Calculated properties

We ran HSE06-D3(BJ)//r2SCAN+rVV10 on the etch step (*N)2SiF2 + FNO(g) → (*N)SiF3 + *N(NO) (FNO breaking the Si-N back bond; once the site has reacted with 1 HF) on amorphous Si$_{3}$N$_{4}$ terminated with 4.3 F atoms and 4.3 NH groups per nm² (1.16 nm² slab cell, reaction at the Si with starting bonds of 1.58 and 1.58 Å to F and 1.72 and 1.74 Å to N, of which the 1.72 Å one is cleaved) (remark: not checked against measurements; its edge-sharing tetrahedra may be unusually reactive; one patch of a glass that a learned potential made; one site of one small amorphous model; the surface is metastable, as it has a lower form) and found that its ΔE (separated reactants → product) is -1.16 eV. We ran HSE06 on r2SCAN geometries on an H atom (neighbours In at 1.86 Å (which has 5 O), In at 1.89 Å (5 O); nearest O at 2.33 and 2.45 Å) at an O vacancy holding one H (charge -1; as H on metal; the missing O was bonded to 3 In and 1 Ga; nearest metals In at 1.6 Å, In at 1.7 Å, In at 2.5 Å, In at 3.3 Å and In at 3.4 Å) in amorphous 4:1:1 indium-gallium-zinc oxide (remark: such values missed their lab check, which had only other elements; a learned potential made the glass; it may ionize in a larger cell; metals trap two of the electrons, and in HSE06 such forms are almost never as stable as charge +1) and found that its nuclear quadrupole coupling constant C_Q of ²H is 0.053 MHz and its η$_{Q}$ is 0.55. We ran HSE on interstitial iron in baddeleyite-type HfO$_{2}$ (charge -1, spin 1/2, about C1 symmetry, nucleus: O with 3 Hf at 2.05 to 2.15 Å, 2.77 Å from the atom with the most spin) and found that its ¹⁷O HFC principal value A$_{ii}$ (lowest in magnitude) is -11.9 MHz, its principal component of A(¹⁷O) with the second-largest magnitude is -12.2 MHz, its ¹⁷O principal hyperfine coupling constant (largest in magnitude) is -22.3 MHz and its core-polarisation term of the isotropic ¹⁷O HFCC is 2.15 MHz. When the reactant complex of the gas-phase insertion HfI4 + SiCl2 → Hf(SiCl2I)I3 (singlet) is calculated with PW6B95-D3(BJ)//ωB97X-D3(BJ) (remark: not checked against measurements), the H(298 K) − ΣH(free reactants, 298 K) is -48.9 kJ/mol. We ran HSE on a substitutional tin impurity at the silicon site in sinoite (Si$_{2}$N$_{2}$O) (charge -1, spin 1/2, about C1 symmetry, nucleus: N with 2 Si at 1.68 to 1.69 Å and 1 Sn at 2.05 Å, 2.05 Å from the atom with the most spin) (remark: this charge is never the stable one) and found that its smallest-magnitude principal value of the ¹⁴N hyperfine tensor is 18.1 MHz, its intermediate-magnitude principal value of the ¹⁴N hyperfine tensor is 18.2 MHz, its principal ¹⁴N hyperfine coupling constant of largest magnitude is 25.4 MHz and its core spin-polarisation contribution to the ¹⁴N Fermi contact term is -1.94 MHz. When an O atom (bonded to 1 In, 1 Ga and 1 Zn; 2.66 Å from the defect) at interstitial H (charge -1; as a hydroxyl; nearest metals Ga at 2.5 Å, Ga at 2.6 Å, Zn at 2.7 Å, Zn at 2.7 Å and Zn at 3.0 Å) in amorphous 2:1:2 indium-gallium-zinc oxide is calculated with r²SCAN (remark: such values missed their lab check; a learned potential made the glass; it may ionize in a larger cell; metals trap two of the electrons, and in HSE06 such forms are almost never as stable as charge +1; includes a lasting rearrangement of the glass), the ¹⁷O quadrupolar coupling constant C_Q is 4.48 MHz and the η$_{Q}$ is 0.24. We ran ωB97M-V//ωB97X-D3(BJ) on the gas-phase addition MoO2Cl2 + HCHO → Mo(HCOO)(OH)Cl2 (remark: not checked against measurements) and found that its ΔH$_{TS}$ (298 K, singlet, step 2 of 2, vs. separated reactants) is 202.4 kJ/mol. When the fcc Rh(111) / 4 atomic planes of rock-salt ZrN(001) / fcc Rh(111) junction (listed from the bottom up, matched at 5:3:5 surface cells, strained by up to 1.6%, each crystal's close-packed rows turned from the last one's by 14° then 14°, the two leads aligned) is calculated with r²SCAN (remark: this method missed its lab check; an idealized interface; it has moments that may be an artifact), the W$_{a}$ of the upper Rh/ZrN interface is 2.82 J m⁻². When a hole-induced peroxide defect (self-trapped holes, net charge +2) in amorphous In-Ga-Zn oxide of atomic ratio In:Ga:Zn = 10:1:1 (localized within a few Å of an O site at the valence band maximum, originally coordinated by one Zn (1.91 Å) and two In (2.09, 2.11 Å), Fermi level at the CBM, referenced to the defect-free film) is calculated with DD-PBE0 (remark: a learned potential made the glass; not checked against measurements, and a related check on crystals missed; one site in one model), the E^f (q = +2) is 2.85 eV. When a surface Cu atom (bonded to 9 Cu, and to Al of the adsorbate; 0.1 Å below the adsorbate-free surface's top heavy atom) beside intact adsorbed AlCl3 on Cu(111) (clean surface) (surface concentration Γ = 1.14 nm⁻²) is calculated with RPBE ΔSCF on r2SCAN+rVV10 geometries (remark: its lab check passed, but had no case like this), the Cu 2p3/2 binding energy (referenced to the Fermi level, calibrated to one measured line) is 932.96 eV and the Cu 2p3/2 BE shift from the substrate signal is 0.15 eV. We ran r2SCAN on r2SCAN+rVV10 geometries on an O atom (in OH; bonded to H, and to Si of the surface; donating an H bond to N) of reacted N2O (split into N2 (with no bond to the surface) and OH (with H from the slab, on Si)) on Si-face 4H-SiC(0001) with 1 ML of H in on-top sites (surface concentration Γ = 1.02 nm⁻²) (remark: other products may be lower) and found that its ground-state Bader charge of O is -1.48 e, its QTAIM charge of O in the presence of the core hole, including the hole's charge is -0.86 e and its screening electrons gained by the adsorbate with the core hole (Bader count, which overstates charge transfer) is 0.20. When HfCp(NMe2)3 adsorbed on bare NiSi(010), in the setting Pnma, whose b is the shortest axis (coverage 0.44 per nm², intact) is calculated with rev-vdW-DF2 (remark: the thin slab distorts; the surface is metastable, as it has a lower form), the shortest bond from adsorbate N to surface Si is 1.95 Å.